DFT results

At the DFT-PBE level, karelianite (vanadium sesquioxide) shows a magnetic moment of 0.00 μB/atom.

At the DFT (LDA) level, Bi2RuFeO6 (R3, #146) (remark: not the ground state) shows a magnetic moment of 0.39 μB/atom.

According to DFT-PBE, NiCoO2 (R-3m) (on the lattice of PtCoO2) has a magnetic moment of 0.19 μB/atom.

At the DFT-r2SCAN level, FeCr2Ge2O8 (P21/c, #14) shows a magnetic moment of 0.15 μB/atom.